{"formula": "NbN", "sg": "P-6m2", "case": "substitutional K impurity at the Nb site (KNb)", "xc": "optB86b-vdW on r²SCAN geometries", "remark": "not checked against measurements; a structure wasn't relaxed in its final electronic state", "heat of solution of potassium (references: bulk K and bulk Nb) [eV]": 6.42}